Calculated properties

When Sn(NMe2)4 adsorbed on Ru(0001), with a quarter layer of O in hcp hollows (2×2) (coverage 0.99 per nm², intact) is calculated with r2SCAN+rVV10 (remark: at best metastable, as a reacted form is lower in r2SCAN+rVV10; a bond of the surface opens), the shortest bond length between an Sn atom of the adsorbate and an Ru atom of the surface is 2.83 angstrom, the shortest bond length between an N atom of the adsorbate and an Ru atom of the surface is 2.15 angstrom, the maximum adsorption-induced Sn–N bond length change is 0.363 angstrom, the maximum adsorption-induced C–N bond length change is 0.014 angstrom and the maximum adsorption-induced C–H bond length change is 0.014 angstrom.